compound	symmetry	case	theory	E_vac − EF [eV]
TiV3	P4/nmm	(101) surface, 8.7 Å film	vdW-DF-C09	3.17